Simulation summary

According to r²SCAN, Ca2Ag17 [R-3m] has an E_f of -0.1 eV per atom.
According to r²SCAN, BaSr2ZrO5 [Immm] has an E_f of -3.3 eV per atom.
According to r²SCAN, Sr16Cu8O16(BO3)(CO3)7 [P1] has an E_f of -2.2 eV per atom.
According to r²SCAN, TiAu3Al2 [P63/mmc] has an E_f of -0.4 eV per atom.
At the r²SCAN level, TaNbO5 [Pnma] shows an E_f of -2.9 eV per atom.
At the r²SCAN level, RaZn2O3 [I4/mmm] shows an E_f of -1.9 eV per atom.
At the r²SCAN level, LaMgIr2Ge2 [P-3m1] shows an E_f of -0.7 eV per atom.
According to r²SCAN+rVV10, KNpCl6 [R-3] has an E_f of -2.0 eV per atom.